Simulation summary

BaMgSnTe3 (P21/m) | r2SCAN and r2SCAN+rVV10 | highest polar longitudinal optical phonon frequency 293 cm^-1
high carnegieite (AlNaSiO4) | DFT-r2SCAN (remark: has imaginary modes) | highest polar longitudinal optical phonon frequency 1163 cm^-1